1. Sb replacing Si at the (103)[010] STGB in C11b MoSi$_{2}$, lowest-energy site, one solute atom per 0.99 nm²: DFT-r2SCAN distance from the Sb solute to the nearest Mo atom 2.65 Å, distance from the Sb solute to the nearest Si atom 2.71 Å, net Bader charge of the Sb solute -0.08 e, antimony solute atomic volume from Voronoi analysis 14.7 Å³